formula & case & functional & remark & electric quadrupole interaction constant C_Q(⁶⁷Zn) [MHz] \\
\hline
InGaZnO$_{4}$ in the amorphous state & Zn atom (bonded to 5 O at 1.90 to 2.18 Å), defect-free, quenched sample 2 & r²SCAN with semicore states & such values missed their lab check; a learned potential made the glass & -19.1 \\